orthorhombic Mo2TiWSe8 [#25]; r2SCAN+rVV10; density of states within about 0.4 eV of the Fermi energy 0.325 states/eV per atom
TaCo6Al5 [Cmmm]; BEEF-vdW; density of states within about 0.4 eV of the Fermi energy 0.507 states/eV per atom; spin polarization around the Fermi energy 31.86 %; largest single-site spin moment (m_max) 0.473 Bohr magnetons
trigonal Sn3NbS7Se [#156], In on the Sn site (InSn) (site 3 of 3), substitution level 1/9; r2SCAN+D3(BJ); density of states within about 0.4 eV of the Fermi energy 0.337 states/eV per atom
tetragonal W3HfN2 [#99]; HSEsol; density of states within about 0.4 eV of the Fermi energy 0.236 states/eV per atom
monoclinic NiTiSi4 [#12], neutral Ni-on-Ti antisite (NiTi), 36-atom supercell; rev-vdW-DF2; density of states within about 0.4 eV of the Fermi energy 0.378 states/eV per atom
tetragonal Pd5Sr2P2 [#123], neutral missing Sr atom (VSr) (16-fold site), 36-atom supercell; HSE12s; density of states within about 0.4 eV of the Fermi energy 0.338 states/eV per atom
Ni3Sn-type InNi3, As on the Ni site (AsNi), substitution level 1/18; HISS; density of states within about 0.4 eV of the Fermi energy 0.255 states/eV per atom; spin polarization around the Fermi energy -6.69 %; largest single-site spin moment (m_max) 0.909 Bohr magnetons
rhombohedral Al4AuSrGe2 [#166], neutral missing Sr atom (VSr), 32-atom supercell; rSCAN; density of states within about 0.4 eV of the Fermi energy 0.267 states/eV per atom
hexagonal Zr4C2SbS [#187]; GGA-PBEsol; density of states within about 0.4 eV of the Fermi energy 0.370 states/eV per atom
tetragonal Al4RhRu3 [#139], neutral missing Rh atom (VRh), 40-atom supercell; HISS; density of states within about 0.4 eV of the Fermi energy 0.329 states/eV per atom
hexagonal Ga3Ta2Hf3 [#193], Si on the Ga site (SiGa), substitution level 1/12; AM05; density of states within about 0.4 eV of the Fermi energy 0.515 states/eV per atom
γ-MoC [#187], Ga on the Mo site (GaMo), substitution level 1/18; r2SCAN+SOC; density of states within about 0.4 eV of the Fermi energy 0.281 states/eV per atom
tetragonal Sn3FeLa [#107]; r²SCAN; density of states within about 0.4 eV of the Fermi energy 0.570 states/eV per atom
monoclinic Ga5Cu6Hf3 [#12], neutral missing Hf atom (VHf) (17-fold site), 28-atom supercell; BLYP; density of states within about 0.4 eV of the Fermi energy 0.457 states/eV per atom
tetragonal Hf4CN3 [#123], neutral missing C atom (VC), 32-atom supercell; r²SCAN; density of states within about 0.4 eV of the Fermi energy 0.273 states/eV per atom
tetragonal SnAgPd2 [#123]; HISS; density of states within about 0.4 eV of the Fermi energy 0.380 states/eV per atom
CuTeSe [P213]; BLYP; density of states within about 0.4 eV of the Fermi energy 0.626 states/eV per atom
fcc Fe [#225], substitutional Zn atom (ZnFe), substitution level 1/27; DFT-LDA; density of states within about 0.4 eV of the Fermi energy 1.730 states/eV per atom; spin polarization around the Fermi energy -11.35 %; net μ_spin per cell 60.46 Bohr magnetons; largest single-site spin moment (m_max) 2.357 Bohr magnetons
Li2MgIn [Fm-3m]; DFT-LDA; density of states within about 0.4 eV of the Fermi energy 0.281 states/eV per atom
Zr2Ir3PtSi4 [C222], Hf substituting for Zr, 1 in 6; optB88-vdW; density of states within about 0.4 eV of the Fermi energy 0.384 states/eV per atom
tetragonal Nb2Ta3Hf2C7 [#107]; r2SCAN+SOC; density of states within about 0.4 eV of the Fermi energy 0.287 states/eV per atom
tetragonal MoSc2Si2 [#127], Nb on the Sc site (NbSc), substitution level 1/12; GGA-PBEsol; density of states within about 0.4 eV of the Fermi energy 0.590 states/eV per atom
Rh4Co [I4/m], neutral Co vacancy, 30-atom cell; HSE; density of states within about 0.4 eV of the Fermi energy 0.710 states/eV per atom; spin polarization around the Fermi energy 2.85 %; net μ_spin per cell 18.81 Bohr magnetons; largest single-site spin moment (m_max) 2.489 Bohr magnetons
Hf4ZrSe6Te4 [P3m1], neutral Se interstitial, 45-atom cell; r2SCAN+D3(BJ); density of states within about 0.4 eV of the Fermi energy 0.174 states/eV per atom